{"compound": "niobium vanadium phosphide NbVP", "space_group": "Pnma, orthorhombic", "method": "r²SCAN", "electron occupation of the 4d subshell per niobium atom": 4.5, "centre of gravity of the occupied Nb 4d states with respect to the Fermi energy [eV]": -3.17, "electron occupation of the 3d subshell per vanadium atom": 4.1, "centre of gravity of the occupied V 3d states with respect to the Fermi energy [eV]": -2.32, "electron occupation of the 3p subshell per phosphorus atom": 3.6, "centre of gravity of the occupied P 3p states with respect to the Fermi energy [eV]": -5.35}
{"compound": "calcium nickel rhodium boride CaNi2RhB", "space_group": "P4/mmm, tetragonal", "method": "r²SCAN", "unscreened free-carrier plasma energy ħω_p [eV]": 2.42, "lowest unscreened intraband plasma energy over electric-field directions [eV]": 2.13, "lowest plasmon energy [eV]": 14.26, "plasmonic quality factor −ε1/ε2 at 633 nm": 0.48, "solar absorptivity of the opaque material [%]": 40, "luminous transmittance of a 10 nm thick film [%]": 25}